Simulation summary

Q: What does MACE-MPA-0 (machine-learned potential) give for Ag2In2TeSe3 in Fmm2, No. 42?
A: The formation energy is -0.40 eV/atom.

Task: estimate the PET-MAD-S 1.6 (machine-learned potential) result for GeWTe8 in P422, No. 89.
Answer: formation energy 0.12 eV/atom

Task: estimate the PBEsol result for rock-salt RbH in Fm-3m.
Answer: formation energy -0.20 eV/atom
When it is measured, the formation enthalpy is -55 kJ/mol (rock salt, 298 K).

Task: estimate the PBEsol result for TaNbS5 in Amm2.
Answer: formation energy -0.64 eV/atom

Q: What does SCAN give for B7N2P3As2 in Imm2, No. 44 (remark: doubtful: it includes the strain energy of another functional's geometry)?
A: The formation energy is -0.18 eV/atom.

Q: What does PBE give for eta-Cu2In in P63/mmc, No. 194?
A: The formation energy is 0.09 eV/atom.
Measurements on it find a formation enthalpy of -24 kJ/mol (η).

Task: estimate the r2SCAN result for Ba2TiPbO6 (barium titanium lead oxide) in Amm2, No. 38.
Answer: formation energy -2.68 eV/atom

Task: estimate the revPBE result for Hf3Si3N8 in P31c, No. 159 (remark: doubtful: it includes the strain energy of another functional's geometry).
Answer: formation energy -1.05 eV/atom

Q: What does r2SCAN+rVV10 give for HoOs2Ge2 (holmium osmium germanide) in I4/mmm, No. 139 (remark: doubtful: it includes the strain energy of another functional's geometry)?
A: The formation energy is -0.47 eV/atom.

Task: estimate the PBEsol result for Mn3Co6Ga2Si (manganese cobalt gallium silicide) in P-3m1, No. 164.
Answer: formation energy -0.34 eV/atom

Task: estimate the rev-vdW-DF2 result for germanium(II) sulfide in P63mc, No. 186.
Answer: formation energy -0.19 eV/atom
In the lab, GeS (Pnma) shows a formation enthalpy of -69 kJ/mol, or -0.358 eV/atom (298 K).

Task: estimate the LDA result for Hf2CrN3 (hafnium chromium nitride) in C2/c, No. 15 (remark: doubtful: it includes the strain energy of another functional's geometry).
Answer: formation energy -1.61 eV/atom

Q: What does PBE give for LiTlTaP3 (lithium thallium tantalum phosphide) in Ama2, No. 40 (remark: doubtful: it includes the strain energy of another functional's geometry)?
A: The formation energy is -0.12 eV/atom.

Task: estimate the PW91 result for Sn4GeSiO8 in P3m1, No. 156 (remark: doubtful: it includes the strain energy of another functional's geometry).
Answer: formation energy -1.40 eV/atom

Task: estimate the PBEsol result for BaCaTi2O6 (barium calcium titanium oxide) in P4/mmm, No. 123.
Answer: formation energy -3.17 eV/atom

Task: estimate the PBE result for NbZrO4 (niobium zirconium oxide) in P-4m2, No. 115.
Answer: formation energy -2.84 eV/atom